With harmonic transition-state theory on RPBE//rev-vdW-DF2, we obtain for the elementary step HCHO* → HCO* + H* on the Al/Cu-terminated θ-CuAl2(101) surface a log10 kf(200 °C) in s⁻¹ of 3.9, a log10 kf(300 °C) in s⁻¹ of 5.5, a log10 kf(400 °C) in s⁻¹ of 6.7 and a reactive sticking coefficient at 300 °C (log10) of -4.4.

With ωB97M-V//ωB97X-D3(BJ), we obtain for the pre-reaction complex for the gas-phase abstraction reaction Ti(CH3)Cl3 + H → Ti(CH2)Cl3 + H2 (doublet) (remark: not checked against measurements) a relative enthalpy at 298 K (vs. separated reactants) of 1.1 kJ mol⁻¹.

Calculations on the formation of [Mn(C3H2O4)2(H2O)2]²⁻ from [Mn(C3H2O4)(H2O)4] and C3H2O4²⁻ with release of 2 H2O in aqueous solution (ligand, in any protonation state: malonate) with ωB97M-V/C-PCM//B3LYP-D4 with no outer waters (remark: the same calculation in ωB97M-V/SMD missed its lab check) yield a log10 of the stability constant at 25 °C of 13.4.

Calculations on the band of the O-H stretch of hydrogen-bonded OH bonded to Si (one mode per cell) at the reacting site after the step In-O-H* + HfCl4 → In-O-HfCl3* + HCl (earlier: InMe3 binds at O-H and loses Me as CH4, then H2O replaces the grafted group's Me with OH, releasing CH4 (twice)) on SiO2(101) (α-cristobalite, 4.9 single silanols/nm²) (1.6 nm² cell) with rev-vdW-DF2 (remark: the product may have lower forms) yield a mean bond distance of the stretching bonds of 1.000 Å.

Calculations on a Ge vacancy near the interface of SiO2 on Si0.5Ge0.5(001) strained to Si (2.1 Å into the Si0.5Ge0.5 from interface 1, at a site bonded to 2 Ge + 2 Si) with HSE06 (remark: one site in one model; the defect moves or rebonds away from this site; includes a wider rearrangement of the stack; the carrier is trapped on other atoms nearby; its rebonding leaves an atom further out short of a bond; this method missed its lab check) yield a thermodynamic charge transition level ε(0/-1) referenced to the Si0.5Ge0.5 valence band maximum of 0.31 eV, a trap depth below the Si0.5Ge0.5 conduction band edge, 0/-1 transition of 0.43 eV, a 0/-1 trap level above the valence band edge of amorphous SiO2 of 4.29 eV and an Ec − E(0/-1), amorphous SiO2 of 3.18 eV.

With ωB97M-V//ωB97X-D3(BJ), we obtain for the protolytic elimination of H2 from SiHI2OH + H2O to form SiI2(OH)2 in the gas phase (remark: this method missed its lab check on activation energies) a ΔH‡ (298 K, singlet path, vs. separated reactants) of 126.2 kJ mol⁻¹.

With DD-r²SCAN + one-dimensional multiphonon theory with HSE06 coupling, we obtain for a boron–carbon defect pair (B_Si–C_Si) in beta-trisilicon tetranitride [P6_3/m, No. 176] (net spin 2 μB at charge +1 and 1 μB at charge 0, in a metastable form at charge 0) (remark: from an extrapolated curve; such values missed their lab check badly, and real capture can be far faster) a direct multiphonon hole capture cross-section at 300 K, charge state 0 of 5.9e-15 cm².

Calculations on an extra oxygen atom in an interstitial position near the SiO2/SiC(11-20) boundary (4H polytype) (0.8 Å into the amorphous SiO2 from interface 1, bonded to 2 Si at charge 0, bonded to 2 Si at charge -2) with r2SCAN (remark: one site in one model; includes a wider rearrangement of the stack; its rebonding leaves an atom further out short of a bond; the defect moves or rebonds away from this site; not converged with the cell's size; its depth differs with its charge; the same calculation in HSE06 missed its lab check) yield a disproportionation energy U_eff for 2 D^q → D^(q+1) + D^(q−1), q = -1 of 0.14 eV.

With DD-r²SCAN, we obtain for a nitrogen–vacancy defect pair (N_O–Vac_Al) in rhombohedral lanthanum aluminium oxide (in its lowest form at each charge) (remark: the pair may not be bound; not checked against measurements) a trap level Et − Ev (3-/+) of 2.98 eV.

Calculations on an extra Ni atom in amorphous Al3O3N (charge -1, Fermi level at mid-gap, mean over cells' lowest sites) with PBEsol on r²SCAN geometries (remark: not checked against measurements; a learned potential made the glass) yield a solution energy relative to bulk Ni of 3.78 eV and a solution energy referenced to the isolated Ni atom of -1.68 eV.

Calculations on the reaction Hf(CH3O)(MeCp)2* → Hf(CH3O)(MeCp)* + (MeCp)* on Si-terminated HfSi(210) (axes b < c < a) with optB88-vdW//rev-vdW-DF2 (remark: this method puts whole depositions too far uphill) yield a reaction energy at infinite separation of the adsorbed species of -0.26 eV.

With r2SCAN, we obtain for an O atom (bonded to 2 In and 1 Ga; 3.00 Å from the defect) at an O vacancy holding one H (charge -1; as H on metal; the missing O was bonded to 2 In and 1 Ga; nearest metals Ga at 1.9 Å, In at 2.3 Å, In at 2.5 Å, In at 3.6 Å and Ga at 3.7 Å) in amorphous In-Ga oxide (In:Ga = 1:1) (remark: such values missed their lab check; a learned potential made the glass; it may ionize in a larger cell; metals trap two of the electrons, and in HSE06 such forms are almost never as stable as charge +1) a ¹⁷O C_Q of 3.82 MHz and a quadrupolar asymmetry parameter ηQ of 0.54.